1. SrCoN in P42/mmc: r2SCAN meta-GGA cell volume per atom 16.9 Å³/atom
2. barium niobium oxide (Ba₃Nb₂O₇) in I4/mmm: HSE06 hybrid DFT cell volume per atom 14.9 Å³/atom